H-decorated W_In defect in the near-interface region of a-Al2O3 on bixbyite In2O3(001), distance to interface 1: 0.9 Å, bixbyite In2O3 side by HISS (remark: one site in one model; one charge is only metastable; the same calculation in HSE06 missed its lab check) -> +1/0 transition level above the VBM of bixbyite In2O3 4.11 eV